Calculated properties

Formula; Space group; Case; Method; Remark; Result
tetragonal (P42/nmc) Hf₀.₅Zr₀.₅O₂ co-doped with 3.12 at.% Ga and 3.12 at.% P (cation basis); -; zero external stress, random alloy modelled by one Hf₁₅Zr₁₅GaPO₆₄ SQS; r²SCAN+rVV10; "not checked against measurements; the tetragonal cell is distorted, and is tetragonal only on average"; mean optical permittivity 4.84
the reaction Ir(acac)(CO)2* → Ir(acac)(CO)* + CO* on Ir(111) precovered with 23.0 B per nm²; -; 1.61 nm² cell, acac: acetylacetonate; RPBE//rev-vdW-DF2; "the layer has a lower arrangement that the search missed; the barrier may be far too high, as the path may not begin at the reactant's lowest pose; the surface itself rearranges; the search may have missed a lower arrangement of the layer"; "activation barrier from the adsorbed reactant 0.29 eV; energy of the transition state relative to the gas-phase reactant -0.29 eV"
magnesium oxide MgO; Fm3̄m; pair made of nitrogen at the oxygen position and a magnesium vacancy, charge -1, spin 1, about C2v symmetry, nucleus: Mg with 5 O at 2.03 to 2.15 Å and 1 N at 2.19 Å, 2.19 Å from the atom with the most spin, mean of 4 alike; hybrid DFT (HSE06); -; "quadrupole coupling eQVzz/h of ²⁵Mg -3.02 MHz; field-gradient asymmetry η 0.69; net spin on the atom (in its Voronoi cell) 0.009 electrons; net s spin on the atom (in its PAW sphere) -0.001 electrons; net p spin on the atom (in its PAW sphere) 0.001 electrons; net d spin on the atom (in its PAW sphere) 0.002 electrons"
Ru replacing Al at the coincidence-site interface joining the (110) face of NiAl to the (110) face of body-centred cubic Ta; -; solute coverage 1 atom per 0.70 nm², 2:3 coincidence cell, 0° rotation, Ta strained 0.1% and 0.1%; RPBE; "not checked against measurements; an idealized interface, with no sites tried inside the Ta"; segregation energy from a substitutional site in bulk NiAl (negative if bound) (most stable site) -1.00 eV